Simulation summary

DFT-r2SCAN gives Cl1 Na1 (space group Fm-3m) (in tension along [100], other stresses relaxed) (remark: past the first instability in r2SCAN) an E_strain at tensile strain ε = 10.6% of 28.1 meV per atom, an E_strain at tensile strain ε = 11.2% of 30.7 meV per atom, an E_strain at tensile strain ε = 11.9% of 33.3 meV per atom, an E_strain at tensile strain ε = 12.5% of 35.9 meV per atom, an E_strain at tensile strain ε = 13.1% of 38.6 meV per atom and an E_strain at tensile strain ε = 13.8% of 41.3 meV per atom.
DFT-HSE06 predicts that the Al–vacancy complex (Al_Si–V_C) in 4H-SiC (on the hexagonal site of Si and the quasi-cubic site of C, net spin 0 μB at charge -1 and 1 μB at charge -2, in a metastable form at charge -1) (remark: the spin is unsure; a lower electronic state was found; such values missed their lab check) has a reorganisation energy λ for q = -1, starting at the q = -2 equilibrium geometry of 0.56 eV, a mean number of phonons emitted (Huang–Rhys factor) on relaxing in charge state -1 from the charge -2 geometry of 15, an effective harmonic phonon energy of the q = -1 potential energy curve in the -1/-2 configuration coordinate diagram of 34 meV, a reorganisation energy λ for q = -2, starting at the q = -1 equilibrium geometry of 0.54 eV, a mean number of phonons emitted (Huang–Rhys factor) on relaxing in charge state -2 from the charge -1 geometry of 14 and an effective harmonic phonon energy of the q = -2 potential energy curve in the -1/-2 configuration coordinate diagram of 34 meV.
ωB97X-D3(BJ) gives an intermediate of the gas-phase reaction Ru(C2H5)Cp(CO)2 + C6H5OH → Ru(OC6H5)Cp(CO)2 + C2H6 (singlet, whose only reacting bonds are the old Ru-C and the new H-C, off the path; second reactant: a molecular model of a phenolic hydroxyl; surface modeled: an oxidised carbon mask, or a resist) a distance between the H and C atoms that become bonded in the reaction of 1.16 Å and a Mayer bond order of the H–C bond formed in the reaction of 0.69.
r2SCAN+rVV10 gives initially clean Ir(111) after adsorption of 15.7 H atoms per nm² (0.76 nm² cell) a ⟨q_Bader⟩, added H, CN_Ir = 1 of -0.04 e and an average H–Ir bond length of added H bonded to 1 Ir of 1.584 Å.
ωB97X-D3(BJ) predicts that the gas-phase reaction MoCp2 + Si(NH2)(OSiH3)3 → MoH(NHSi(OSiH3)3)Cp2 (second reactant: a molecular model of an amino group on oxide; surface modeled: silicon oxynitride) has a first reactant's Hirshfeld charge on molybdenum of 0.36 e, a reacting H-N bond distance in reactant 2 of 1.01 Å and a Mayer bond order of the reacting H-N bond in the second reactant of 0.93.
optB88-vdW//rev-vdW-DF2 gives P(CH3)3(ads) → P(CH3)2(ads) + CH3(ads) on Al/Cu-terminated θ CuAl2(101) (remark: the same calculation in rev-vdW-DF2 missed its lab check) a reaction barrier measured from the adsorbed reactant of 1.81 eV and an Ea,app (from the gas-phase reactant) of 0.59 eV.
rev-vdW-DF2 gives an ordered monolayer of the carboxylic acid C12H24O3 (R-COOH → RCOO* + H*, R = 11-hydroxyundecyl, H* on a surface anion) on bare (10-10) surface of GaN (3.04 molecules per nm², 1 per cell) (remark: this kind of calculation missed its lab check) a film thickness from the topmost atom of the uncoated substrate to the topmost atom of the monolayer, ignoring hydrogen of 10.6 Å.
DFT-r2SCAN predicts that Si substituting for Sc at the coincidence interface of Al3Sc(111) with Si-terminated 3C-SiC(111) (substituting for Sc 3.6 Å from the interface plane, one solute atom per 1.16 nm², matched at 4:13 surface cells, rotated by 13.9°, SiC strained by 4.1% and 4.1%) (remark: not checked against measurements; an idealized interface, with no sites tried inside the SiC) has a segregation energy relative to a substitutional site in bulk Al3Sc (negative = favorable segregation) of -0.18 eV.
DFT-r2SCAN gives the 10 O atoms (those within 4 Å of the defect) at an O vacancy (charge +2; the missing O was bonded to 4 In; nearest metals In at 2.5 Å, In at 2.5 Å, In at 2.5 Å, In at 2.7 Å and In at 3.5 Å) in In2O3 in the amorphous state (remark: not checked against measurements; a learned potential made the glass; without the cell's charged background, about 0.2 eV higher per unit of positive charge) a mean initial-state O 1s core-level shift (CLS) in binding energy vs. the same atoms without the defect of 0.33 eV.
DFT-r2SCAN predicts that interstitial Ta (Ta_i) in N3 Nb4 (space group I4/mmm) (remark: not checked against measurements; it pushes an atom of Nb off its site) has an E_sol(Ta) vs. bulk Ta of 7.74 eV.
HSE06 on r2SCAN geometries gives a Ga atom (neighbours O at 1.85, 1.86, 1.86 and 1.86 Å; nearest metal In at 2.97 Å; 3.5 Å from the defect) at an O vacancy holding one H (charge 0; as H on metal; the missing O was bonded to 1 In, 1 Ga and 1 Zn; nearest metals In at 2.1 Å, Zn at 2.1 Å, Ga at 3.0 Å, Ga at 3.5 Å and Zn at 3.7 Å) in a-InGaZnO4 (low density, 4.75 g/cc) (remark: not checked against measurements; a learned potential made the glass; this method's Ga and In couplings were 30 to 70% too small in two measured radicals; the isotropic part lacks core polarization; this form is never the stable one in HSE06) a ⁶⁹Ga isotropic hyperfine coupling constant of 47.3 MHz, a ⁶⁹Ga principal hyperfine coupling (smallest in magnitude) of 46.3 MHz, a ⁶⁹Ga hyperfine tensor eigenvalue of second-largest magnitude of 47.6 MHz and a gallium-69 principal hyperfine parameter A of largest magnitude of 48.1 MHz.
DFT-HSE06 predicts that the B–Sc complex (B_Al–Sc_Al) in Al1 N1 (in its lowest form at each charge) (remark: not checked against measurements) has an acceptor ionization energy (-/0) of 5.49 eV, a pressure dependence of the (0/-1) level above EV, d(ET − EV)/dP of 13 meV/GPa and a pressure coefficient of the (0/-1) transition level relative to the conduction band, as depth below the CBM of 31 meV/GPa.
harmonic transition-state theory on rev-vdW-DF2 predicts that the reaction TaH3Cp2* → TaH3(Cp)* + (Cp)* on N-terminated ε-TaN(10-11) (remark: this method missed its lab check on barriers; an adsorbate's ring lies on the surface, and has nearly left its metal; it probably has a faster way to split) has a log10 kf(200 °C) in s⁻¹ of 8.4, a log10 kf(300 °C) in s⁻¹ of 9.3 and a log10 kf(400 °C) in s⁻¹ of 10.0.
r2SCAN molecular dynamics gives the recoil ejection of AlF from the surface of fluorinated α-Al2O3(0001), with 15.3 bridging F per nm², then modified (O replaced by 2 F: 4.4 per nm²) (kick along the outward normal to the group AlF as a whole with ligands that it shared with its neighbours, which has 5 Al-F and 1 F-Al bonds to the surface and whose Al lies 1.17 Å below the highest atom, 1.37 nm² cell at 0 K, one trajectory after a recoil of 10.09 eV) a ΔPE at 109.63 fs of 6.06 eV, a ΔPE at 137.94 fs of 6.41 eV and a ΔPE at 173.94 fs of 7.20 eV.
DFT-r2SCAN gives an In atom (bonded to 5 O; 2.60 Å from the defect) at interstitial H (charge +1; as a hydroxyl; nearest metals In at 2.6 Å, Zn at 2.6 Å, In at 2.6 Å, In at 2.7 Å and In at 3.2 Å) in non-crystalline In-Zn oxide of metal composition In:Zn = 1:1 (remark: such values missed their lab check, which had only other elements; a learned potential made the glass) a ¹¹⁵In NMR quadrupolar coupling parameter C_Q of -350 MHz and an electric field gradient asymmetry parameter of 0.86.
DFT-r2SCAN predicts that an O vacancy adjacent to 2 Y atoms substituted for 2 Hf atoms near the monoclinic HfO2(001)–amorphous SiO2 interface (0.7 Å into the monoclinic HfO2 from interface 1) (remark: one site in one model; the same calculation in HSE06 missed its lab check) has a defect level (0/-1) measured from the valence band edge of monoclinic HfO2 of 4.36 eV.
harmonic transition-state theory on RPBE//rev-vdW-DF2 gives *N2O → *N2 + *O on CO*-precovered Mo(110), 10.7 CO* nm⁻² (1.12 nm² cell) (remark: the layer rearranges into a higher form than its reference, and a lower one may exist; any barrier to entering the layer is left out) a log10 of the unblocked reaction probability per gas-surface encounter at 300 °C (no blocking by the layer) of -9.1.
DFT-PBEsol gives the band of the umbrella of CH3 bonded to Si (3 modes per cell) at the reacting site before the step O-SiMe3* + GaMe3 → O-GaMe2* + SiMe4 (earlier: SiMe3(NMe2) binds at O-H and loses NMe2 as HNMe2) on (101)-oriented alpha-cristobalite SiO2 with 4.9 Q3 Si-OH surface sites per nm² (1.6 nm² cell) (remark: not checked against measurements) an IR intensity per cell with the field normal to the surface of 19 km/mol.
HSE06 on r2SCAN geometries gives an O atom (bonded to 4 Ga; 3.89 Å from the defect) at interstitial H (charge +1; as a hydroxyl; nearest metals Ga at 2.4 Å, Ga at 2.5 Å, Ga at 2.9 Å, In at 3.0 Å and Ga at 3.1 Å) in non-crystalline In-Ga oxide of metal composition In:Ga = 1:5 (remark: such values missed their lab check; a learned potential made the glass; includes a lasting rearrangement of the glass) a ¹⁷O C_Q of -2.36 MHz.
r2SCAN+rVV10//rev-vdW-DF2 gives the reaction RhO(EtCp)* → RhO* + (EtCp)* on Rh(100) (remark: the same calculation in rev-vdW-DF2 missed its lab check; a bond is so stretched that an adsorbate may be little more than its pieces; further bonds break past the saddle) a reaction barrier measured from the adsorbed reactant of 0.51 eV.
rev-vdW-DF2 gives Al(acac)(CH3) adsorbed on Al-terminated Ni2Al3(10-11) (acac: acetylacetonate) a largest C-O bond length inside the adsorbate of 1.49 Å.
HSE06 on r2SCAN geometries gives an extra Rh atom in amorphous ZrO2 (charge +1, Fermi level at mid-gap, mean over cells' lowest sites) (remark: not checked against measurements; a learned potential made the glass) a dissolution energy with respect to a free Rh atom of -3.39 eV.
r2SCAN-D4/SMD//B3LYP-D4 predicts that the reaction of H2O2 with GeH(OH)(SiH3)2 in water to give H2O and GeH(OOH)(SiH3)2 (undissociated molecules at 1 mol/L in pure water, no explicit solvent) (remark: checked against only a few measurements) has a reaction Gibbs energy ΔrG at 25 °C of 2.2 kJ mol⁻¹.
DFT-r2SCAN gives InAlP2 (P-4m2) with Si on 1.56% of the P sites (3.4×10²⁰ cm⁻³) (ordered alloy, periodic array of neutral dopants, at the undoped r2SCAN lattice, no spin-orbit coupling) (remark: not checked against measurements) a Γ→Z conduction valley energy at fraction 0.21 relative to the conduction band edge (undoped host) of 0.133 eV, a Δ(E_valley − E_CBM) on doping for the conduction valley at fraction 0.21 from Γ toward Z of 0.002 eV, an energy of the R-point conduction-band valley above the conduction-band minimum (undoped host) of 0.264 eV and a doping-induced change in the R conduction-valley energy relative to the CBM of 0.002 eV.
rev-vdW-DF2//r2SCAN+rVV10 gives the ligand transfer Cl* + Zn(CH3)2 → CH3* + ZnCl(CH3), which hands CH3 to a top Ni atom (originally bonded to 5 Cl) on NiCl2(10-14) facet (1.44 nm² cell) (remark: not checked against measurements; its electronic state is in doubt; the product has a lower form) a reaction energy from the separated reactants to the separated products of 0.33 eV.
r2SCAN+rVV10 predicts that polar orthorhombic (Pca21) HfO2 with Ca on 6.25% of the cation sites and compensating vacancies on 3.12% of the O sites ((111) film at 0% biaxial strain, one quasi-random Hf30Ca2O62 cell, uniform polarization reversal with the polar and spacer layers swapping roles) (remark: this method missed its lab check; real films switch at far lower fields) has an intrinsic coercive field from max. dE/dP along the path, forward switching of 11.6 MV/cm and an intrinsic switching field from the maximum slope of the energy path, backward of 5.8 MV/cm.
DFT-HSE06 gives antisite P on the In sublattice (P_In) in In1 P1 (charge +1, spin 1/2, about C3v symmetry, nucleus: In with 4 P at 2.54 to 2.65 Å, 4.8 Å from the atom with the most spin, mean of 6 alike) (remark: its structure isn't quite that of the measured centre; the isotropic part lacks core polarization) a ¹¹⁵In HFC tensor principal value closest to zero of -12.2 MHz, a principal ¹¹⁵In hyperfine coupling constant of intermediate magnitude of -13.0 MHz and an A(¹¹⁵In) principal value (largest in magnitude) of -15.2 MHz.
DFT-HSE06 predicts that N on Si's site near the interface of pseudomorphic Si0.75Ge0.25 on Si(001) (2.4 Å into the Si0.75Ge0.25 from interface 1, at a site bonded to 4 Si, Fermi level at the VBM of Si0.75Ge0.25, against N2 molecules and Si) (remark: one site in one model; not checked against measurements) has a formation energy (q = +1) of 1.54 eV, a formation energy (q = 0) of 1.70 eV and a formation energy (q = -1) of 2.30 eV.
PBEsol on r2SCAN geometries predicts that dissolved In in Re (space group P63/mmc) (remark: the same calculation in r2SCAN missed its lab check on differences between solutes) has an equilibrium vacancy-mechanism diffusion activation energy Q, measured from its lowest-energy site of 4.95 eV.
DFT-HSE06 gives polar Pca2₁ HfO2 with cation-site fractions of 3.12% La and 3.12% P (stress-free, one quasi-random Hf30LaPO64 cell, single domain, axis 1 the long one and 3 along the polarization as counted from fluorite) (remark: not checked against measurements) a d33 of -1.1 pm/V, a d31 of -5.7 pm/V, a d32 of -1.7 pm/V, a d15 of -3.7 pm/V, a d24 of 5.8 pm/V and an effective piezoelectric coefficient d33,f of a clamped film along c of -3.27 pm/V.
DFT-r2SCAN predicts that substitutional Mo on the Ti site (Mo_Ti) in rutile (TiO2) (net spin 1 μB at charge +1 and 2 μB at charge 0) (remark: depends on the cell's size; the host also self-traps holes; such energies were too low in their lab check) has a vertical emission energy for radiative hole capture at charge state 0 of 1.23 eV.
RPBE//r2SCAN+rVV10 predicts that the etch step ClF3(g) → ClF (near the surface, with no covalent bond to it) + F (on 1 Hf and 1 O) + F (on 2 Hf) (ClF3 breaking its Cl-F bond) on adsorbate-free m-HfO2(001) (1.06 nm² cell) (remark: not checked against measurements; the surface is metastable, as it has a lower form) has an energy of the lowest-lying product found for the same dissociation relative to the separated reactants (connectivity may differ from that written) of -1.51 eV.